Relaxed structures from a DFT study of these cases:
- the reaction Zr(N2H4)* + N2H4(g) → Zr(N2H4)2* at a top Zr atom (originally bonded to 6 F; already out on the surface, 6.4 Å from its lattice site) on fluorinated monoclinic ZrO2(-111), with 18.0 F per nm²
- the reaction Zr(N2H4)2* + 4 F* → Zr vacancy + ZrF4(N2H4)2(g) at a top Zr atom (originally bonded to 6 F; already out on the surface, 6.4 Å from its lattice site) on fluorinated monoclinic ZrO2(-111), with 18.0 F per nm²
- the reaction Zr* + 4 F* → Zr vacancy + ZrF4(g) at a top Zr atom (originally bonded to 6 F; already out on the surface, 6.4 Å from its lattice site) on fluorinated monoclinic ZrO2(-111), with 18.0 F per nm²
- the reaction Zr* + 4 F* + 2 N2H4(g) → Zr vacancy + ZrF4(N2H4)2(g) at a top Zr atom (originally bonded to 6 F; already out on the surface, 6.4 Å from its lattice site) on fluorinated monoclinic ZrO2(-111), with 18.0 F per nm²
- a top Zr atom (originally bonded to 6 F; already out on the surface, 6.4 Å from its lattice site) carrying 1 N2H4 on fluorinated monoclinic ZrO2(-111), with 18.0 F per nm²
- a top Zr atom (originally bonded to 6 F; already out on the surface, 6.4 Å from its lattice site) carrying 2 N2H4 on fluorinated monoclinic ZrO2(-111), with 18.0 F per nm²

They can include metastable forms and reference structures, such as a clean host or a free molecule. Learned potentials proposed many of the starting structures, and made any amorphous part.

A slab (F48H8N4O48Zr36), relaxed in r2SCAN+rVV10 with the first 48 atoms held:
144
Lattice="11.9703 0 0 -4.9808 11.1149 0 0 0 30" pbc="T T F"
F 9.416 1.998 6.005
F 3.769 5.708 6.004
F -1.879 9.416 6
F 6.556 1.361 6.582
F 0.907 5.067 6.582
F 7.224 8.771 6.582
F 2.499 2.951 6.812
F 8.819 6.657 6.812
F 3.168 10.36 6.813
F -0.054 2.424 6.918
F 6.268 6.127 6.92
F 0.618 9.832 6.919
F 1.662 0.015 7.116
F 7.983 3.722 7.116
F 2.332 7.427 7.116
F 10.669 0.321 7.457
F 5.018 4.027 7.457
F -0.633 7.733 7.457
Zr 9.733 2.516 7.792
Zr 4.082 6.221 7.793
Zr -1.568 9.925 7.79
O 4.276 0.652 7.855
O -1.375 4.358 7.854
O 4.945 8.062 7.856
Zr 6.382 0.217 8.083
Zr 0.73 3.923 8.081
Zr 7.05 7.628 8.082
Zr 3.832 2.529 8.253
Zr -1.818 6.235 8.253
Zr 4.502 9.94 8.254
F 8.421 0.907 8.529
F 2.77 4.612 8.528
F -2.88 8.319 8.529
Zr 0.496 0.382 8.725
Zr 6.815 4.087 8.724
Zr 1.165 7.793 8.724
F 1.828 2.098 8.913
F 8.149 5.802 8.914
F 2.499 9.507 8.915
O 5.924 2.207 8.965
O 0.273 5.912 8.964
O 6.593 9.617 8.966
O -0.662 2.122 9.224
O 5.658 5.827 9.225
O 0.008 9.533 9.225
O 8.57 3.279 9.473
O 2.92 6.984 9.473
O -2.73 10.69 9.473
O 3.836 2.952 10.215
O -1.812 6.638 10.205
O 4.532 10.397 10.184
O 6.662 0.255 10.54
O 7.331 7.629 10.536
O 1.011 3.932 10.55
O 0.228 0.303 10.825
O 6.549 4.005 10.822
O 0.893 7.698 10.845
Zr 6.227 9.423 11.125
Zr 5.537 2.044 11.161
Zr -0.096 5.736 11.16
O 4.249 0.461 11.3
Zr -0.263 2.357 11.293
O 4.908 7.87 11.269
Zr 0.386 9.78 11.348
O -1.393 4.153 11.352
Zr 6.024 6.072 11.353
Zr 8.613 3.556 11.488
Zr 2.958 7.247 11.538
Zr -2.688 10.963 11.541
O 9.75 1.754 11.599
O 4.065 5.439 11.586
O -1.58 9.145 11.567
Zr 8.438 0.169 11.735
Zr 2.798 3.845 11.835
Zr -2.859 7.569 11.775
O 2.455 9.32 12.026
O 1.753 1.885 12.117
O 8.073 5.574 12.1
O 7.362 2.016 12.369
O 1.667 5.67 12.398
O -3.984 9.385 12.35
O 5.161 10.308 12.647
O 4.524 2.936 12.712
O -1.159 6.635 12.685
F -0.189 2.664 13.384
O 6.023 6.448 13.422
O 0.451 10.082 13.41
O 2.697 0.03 13.65
F 8.94 3.771 13.666
O 3.28 7.494 13.657
O 8.095 0.023 13.861
O -3.258 7.433 13.898
O 2.408 3.691 13.967
Zr 2.173 9.248 14.145
Zr 7.652 5.529 14.2
O 0.186 0.095 14.287
Zr 1.492 1.685 14.271
F 0.794 7.535 14.271
O 6.585 3.792 14.409
F 5.617 1.35 14.531
Zr 7.753 2.049 14.645
F -0.045 5.215 14.571
F 6.216 8.831 14.638
Zr -3.579 9.467 14.628
Zr 5.21 10.86 14.603
Zr 2.003 5.68 14.681
Zr -1.286 6.992 14.714
Zr 4.579 3.419 14.768
O 9.785 1.662 14.918
O 4.083 5.333 15.026
O -1.522 8.973 14.969
Zr 4.834 7.204 15.217
Zr -0.697 10.819 15.174
F 3.319 1.817 15.372
F 3.948 9.334 15.415
F 9.337 5.606 15.508
F 6.648 6.206 15.843
F 1.099 9.731 15.796
F 0.381 2.238 15.914
F 2.685 7.226 15.961
F -2.833 10.94 15.97
F 7.418 0.956 16.226
F 8.558 3.236 16.296
F 8.065 8.595 16.307
F 1.732 4.788 16.379
F -0.532 6.852 16.541
F 5.213 3.125 16.578
F 10.583 0.076 16.669
Zr 10.399 2.231 16.921
F 4.541 0.142 17.004
H -0.753 5.223 17.01
F 5.021 7.647 17.055
N -0.765 4.279 17.418
H 0.119 4.133 17.899
H 8.438 0.485 17.961
H 7.33 2.563 18.073
H 9.333 4.687 18.073
N 10.09 4.048 18.292
N 8.832 1.316 18.402
F -0.438 1.841 18.443
N 7.793 2.188 18.898
H 9.395 1.021 19.194
H -1.64 4.079 19.276
H 7.091 1.611 19.355

A slab (F48H8N4O48Zr36), relaxed in r2SCAN+rVV10 with the first 48 atoms held:
144
Lattice="11.9703 0 0 -4.9808 11.1149 0 0 0 30" pbc="T T F"
F 9.416 1.998 6.005
F 3.769 5.708 6.004
F -1.879 9.416 6
F 6.556 1.361 6.582
F 0.907 5.067 6.582
F 7.224 8.771 6.582
F 2.499 2.951 6.812
F 8.819 6.657 6.812
F 3.168 10.36 6.813
F -0.054 2.424 6.918
F 6.268 6.127 6.92
F 0.618 9.832 6.919
F 1.662 0.015 7.116
F 7.983 3.722 7.116
F 2.332 7.427 7.116
F 10.669 0.321 7.457
F 5.018 4.027 7.457
F -0.633 7.733 7.457
Zr 9.733 2.516 7.792
Zr 4.082 6.221 7.793
Zr -1.568 9.925 7.79
O 4.276 0.652 7.855
O -1.375 4.358 7.854
O 4.945 8.062 7.856
Zr 6.382 0.217 8.083
Zr 0.73 3.923 8.081
Zr 7.05 7.628 8.082
Zr 3.832 2.529 8.253
Zr -1.818 6.235 8.253
Zr 4.502 9.94 8.254
F 8.421 0.907 8.529
F 2.77 4.612 8.528
F -2.88 8.319 8.529
Zr 0.496 0.382 8.725
Zr 6.815 4.087 8.724
Zr 1.165 7.793 8.724
F 1.828 2.098 8.913
F 8.149 5.802 8.914
F 2.499 9.507 8.915
O 5.924 2.207 8.965
O 0.273 5.912 8.964
O 6.593 9.617 8.966
O -0.662 2.122 9.224
O 5.658 5.827 9.225
O 0.008 9.533 9.225
O 8.57 3.279 9.473
O 2.92 6.984 9.473
O -2.73 10.69 9.473
O 3.84 2.96 10.207
O -1.818 6.636 10.207
O 4.536 10.392 10.192
O 6.661 0.251 10.537
O 1.005 3.933 10.543
O 7.335 7.638 10.55
O 0.224 0.299 10.83
O 6.549 4.007 10.819
O 0.893 7.701 10.844
Zr 5.526 2.037 11.142
Zr -0.097 5.743 11.163
Zr 6.228 9.428 11.151
O 4.245 0.454 11.291
Zr -0.257 2.354 11.297
O 4.907 7.875 11.27
Zr 0.383 9.778 11.347
O -1.387 4.15 11.365
Zr 6.028 6.077 11.357
Zr 8.621 3.57 11.468
Zr 2.959 7.239 11.537
O 9.745 1.76 11.602
O 4.078 5.43 11.602
O -1.582 9.146 11.568
Zr -2.693 10.965 11.55
Zr 8.452 0.157 11.731
Zr 2.787 3.839 11.825
Zr -2.854 7.571 11.794
O 2.459 9.316 12.023
O 1.755 1.895 12.091
O 8.078 5.577 12.1
O 7.363 2.01 12.337
O 1.667 5.667 12.384
O -3.989 9.393 12.38
O 4.494 2.877 12.702
O -1.155 6.632 12.69
O 5.181 10.346 12.69
F -0.214 2.58 13.415
O 6.042 6.502 13.422
O 0.454 10.088 13.413
F 8.931 3.743 13.643
O 3.282 7.482 13.643
O 2.68 0.002 13.665
O 8.071 0.036 13.855
O -3.25 7.423 13.918
O 2.432 3.707 13.962
Zr 2.186 9.234 14.135
O 6.52 3.822 14.203
Zr 7.644 5.529 14.198
Zr 1.516 1.694 14.303
F 0.799 7.526 14.281
O 0.192 0.101 14.465
Zr 7.71 2.073 14.489
F -0.036 5.174 14.548
F 5.709 1.335 14.596
Zr 4.578 3.44 14.726
Zr 2.013 5.686 14.696
Zr -1.269 6.969 14.745
F 6.239 8.854 14.686
Zr -3.564 9.456 14.665
Zr 5.21 10.94 14.67
O 9.667 1.707 15.02
O 4.092 5.345 15.03
O -1.489 8.948 14.975
Zr 4.849 7.225 15.202
Zr -0.678 10.793 15.18
F 3.417 1.776 15.311
F 3.963 9.336 15.361
F 9.349 5.549 15.481
F 6.638 6.16 15.847
F 1.139 9.741 15.797
F 2.704 7.266 15.945
F 0.873 2.302 16.011
F -2.709 10.865 16.031
F 8.152 3.381 16.139
H -1.034 4.075 16.153
F 7.638 0.967 16.325
F 8.116 8.548 16.334
F 1.727 4.857 16.4
F 5.309 3.151 16.527
F -0.559 6.765 16.548
F 10.195 0.044 16.804
F 4.684 0.215 16.988
N -1.083 3.534 17.015
F 5.046 7.662 17.038
Zr 9.32 1.95 17.247
H -0.131 3.452 17.367
H 9.613 5 17.584
H 6.678 2.655 17.945
N 9.962 4.119 17.955
H 6.408 0.571 18.373
N 7.432 2.283 18.531
H -1.546 4.273 18.843
F 10.085 1.57 18.972
N 6.936 1.042 19.106
H 7.744 0.468 19.335
H 7.539 2.932 19.307

A slab (F48H8N4O48Zr36), relaxed in r2SCAN+rVV10 with the first 48 atoms held:
144
Lattice="11.9703 0 0 -4.9808 11.1149 0 0 0 30" pbc="T T F"
F 9.416 1.998 6.005
F 3.769 5.708 6.004
F -1.879 9.416 6
F 6.556 1.361 6.582
F 0.907 5.067 6.582
F 7.224 8.771 6.582
F 2.499 2.951 6.812
F 8.819 6.657 6.812
F 3.168 10.36 6.813
F -0.054 2.424 6.918
F 6.268 6.127 6.92
F 0.618 9.832 6.919
F 1.662 0.015 7.116
F 7.983 3.722 7.116
F 2.332 7.427 7.116
F 10.669 0.321 7.457
F 5.018 4.027 7.457
F -0.633 7.733 7.457
Zr 9.733 2.516 7.792
Zr 4.082 6.221 7.793
Zr -1.568 9.925 7.79
O 4.276 0.652 7.855
O -1.375 4.358 7.854
O 4.945 8.062 7.856
Zr 6.382 0.217 8.083
Zr 0.73 3.923 8.081
Zr 7.05 7.628 8.082
Zr 3.832 2.529 8.253
Zr -1.818 6.235 8.253
Zr 4.502 9.94 8.254
F 8.421 0.907 8.529
F 2.77 4.612 8.528
F -2.88 8.319 8.529
Zr 0.496 0.382 8.725
Zr 6.815 4.087 8.724
Zr 1.165 7.793 8.724
F 1.828 2.098 8.913
F 8.149 5.802 8.914
F 2.499 9.507 8.915
O 5.924 2.207 8.965
O 0.273 5.912 8.964
O 6.593 9.617 8.966
O -0.662 2.122 9.224
O 5.658 5.827 9.225
O 0.008 9.533 9.225
O 8.57 3.279 9.473
O 2.92 6.984 9.473
O -2.73 10.69 9.473
O 3.84 2.955 10.223
O -1.809 6.646 10.207
O 4.531 10.406 10.175
O 6.662 0.261 10.537
O 7.33 7.624 10.527
O 1.02 3.932 10.569
O 0.227 0.306 10.823
O 6.553 4.009 10.824
O 0.894 7.698 10.847
Zr 6.228 9.415 11.107
Zr 5.537 2.047 11.167
Zr -0.099 5.74 11.173
O 4.249 0.459 11.287
Zr -0.255 2.356 11.301
O -1.395 4.156 11.332
O 4.906 7.863 11.254
Zr 0.383 9.782 11.343
Zr 6.025 6.07 11.352
Zr 8.618 3.562 11.483
Zr 2.959 7.245 11.54
Zr -2.691 10.969 11.54
O 9.756 1.755 11.607
O 4.067 5.43 11.601
O -1.573 9.147 11.582
Zr 8.429 0.178 11.722
Zr -2.854 7.572 11.779
Zr 2.801 3.833 11.855
O 2.446 9.328 12.027
O 1.769 1.875 12.127
O 8.079 5.584 12.105
O -3.988 9.382 12.324
O 7.368 2.027 12.38
O 1.668 5.672 12.413
O 5.117 10.27 12.613
O 4.542 2.892 12.741
O -1.164 6.639 12.7
F -0.136 2.756 13.363
O 6.029 6.45 13.419
O 0.459 10.128 13.411
O 2.697 0 13.65
O 3.282 7.503 13.649
F 8.948 3.784 13.651
O 8.095 0.045 13.866
O -3.255 7.476 13.912
O 2.426 3.697 13.984
O 0.157 0.127 14.139
Zr 2.183 9.261 14.144
Zr 7.667 5.555 14.205
F 0.788 7.582 14.247
Zr 1.479 1.686 14.298
O 6.609 3.812 14.446
Zr 5.202 10.86 14.532
F -0.041 5.246 14.588
F 6.22 8.846 14.586
Zr -3.597 9.514 14.597
Zr 7.83 2.089 14.653
Zr 2.001 5.695 14.677
Zr -1.27 7.04 14.747
F 5.798 1.358 14.78
O 9.872 1.687 14.792
Zr 4.609 3.46 14.793
O 4.082 5.364 15.024
O -1.557 9.03 15.039
Zr -0.678 10.839 15.14
Zr 4.84 7.227 15.21
F 3.398 1.789 15.284
F 3.962 9.331 15.385
F 9.355 5.658 15.496
F 6.672 6.269 15.833
F 1.153 9.839 15.792
F 1.929 0.044 15.911
F 0.297 2.273 15.889
F 2.658 7.248 15.946
F 8.646 3.354 16.193
F 7.995 8.772 16.327
F 8.067 1.006 16.37
F 1.729 4.767 16.369
F -0.493 6.897 16.531
F 10.653 0.002 16.601
F 5.075 3.2 16.635
Zr 10.224 2.052 16.88
F 4.363 0.022 17.009
H -0.011 4.301 16.986
F 5.012 7.666 17.045
H -1.535 4.872 17.076
N -0.917 4.148 17.441
H 0.807 1.23 17.937
N -0.055 1.52 18.395
F 9.317 2.118 18.568
H 6.517 10.738 18.821
H 0.171 2.362 18.934
N -0.685 4.335 18.857
H -0.389 5.298 18.997
H -1.582 4.214 19.318
N 11.601 0.478 19.362
H 10.669 0.701 19.703
